DFT results

Formula & Symmetry & experimental value & Functional & E$_f$ [eV atom⁻¹] \\
\hline
monoclinic Li2ZrO3 & C2/c & formation enthalpy -1760.2 kJ/mol (298.15 K) & optB86b-vdW & -2.91 \\
BaMn2P2 & I4/mmm & - & HSEsol & -1.03 \\